1. Ti₃Co₂Cd in Fd-3m: DFT (r2SCAN) magnetic moment 0.00 μ_B/atom
2. gallium nitride in P4₂/mnm: Boltzmann equation in r2SCAN ratio of coherence conductivity κc to total lattice thermal conductivity κL at room temperature (BTE with the r2SCAN functional) 0.11 %, ratio of κL in the most conductive direction to that in the least conductive at room temperature (Boltzmann transport, r²SCAN) 1.37, minimum principal component of κph(300 K) from the BTE at the r²SCAN level 134.07 W/m·K, r2SCAN BTE mode-averaged phonon linewidth normalized by frequency at room temperature 0.55 %, orientation-averaged phonon thermal conductivity at room temperature from r²SCAN Boltzmann transport calculations 150.41 W/m·K, r2SCAN orientationally averaged lattice thermal conductivity κ_lat for 20 nm grains at room temperature 13.9 W/m·K [observed: GaN (wurtzite, P63mc): thermal conductivity 2 W/(cm K), or 200 W/(m K)]
3. AgCuVO₄ in Pnma, temperature: 300: Boltzmann equation in PET-OMat, on a structure that the potential relaxed and DFT didn't ratio of coherences' conductivity κC to total lattice thermal conductivity at room temperature (Boltzmann equation, machine-learned force field) 36.63 %, relative contribution of four-phonon processes to the scattering of heat-carrying modes at room temperature, from the Boltzmann transport equation with a machine-learned potential 19.4 %, cutoff MFP giving half of the total lattice thermal conductivity at room temperature by the BTE with a machine-learned force field 4.6 nm, 300 K lattice thermal conductivity (LTC) along a from the Peierls–Boltzmann equation using a machine-learned potential 1.03 W/m·K, phononic thermal conductivity κph parallel to the crystallographic b axis at room temperature from the BTE with a machine learning potential (MLP) 1.28 W/m·K, κph ∥ c (300 K, BTE, ML potential) 0.97 W/m·K
4. SiC₇ in P-43m: DFT (r2SCAN) G 355 GPa, Young modulus 795 GPa
5. Os₅Al₃ in P4/mmm, (001) facet: DFT (r2SCAN) workfunction 3.79 eV
6. MgCd₂PI₃ in Pm: r2SCAN+rVV10 bulk modulus 22 GPa
7. CsBa₂Pd₂Si₁₅ in R3: DFT (r2SCAN) density 4.06 g/cm^3, ΔE vs. competing phases 61 meV per atom, cohesive energy of the solid 4.37 eV/atom, N(EF) 0.38 per eV per atom
8. Pt₁₆Sn₁₆S₁₅ in R3: DFT (r2SCAN) aa component of the lattice thermal conductivity tensor at room temperature (BTE with r2SCAN force constants) 5.02 W/m·K, κL along b at room temperature (r2SCAN, phonon BTE) 5.02 W/m·K, r2SCAN BTE lattice thermal conductivity along c at room temperature 6.38 W/m·K, Λ at κ_cum/κL = 0.5 (r2SCAN phonon BTE, 300 K) 163.2 nm, lattice contribution to the thermal conductivity at room temperature (directional average, single isotope per element, r2SCAN + BTE) 5.54 W/m·K, proportion of heat-carrying phonon scattering due to four-phonon interactions in an r2SCAN BTE calculation at room temperature 2.9 %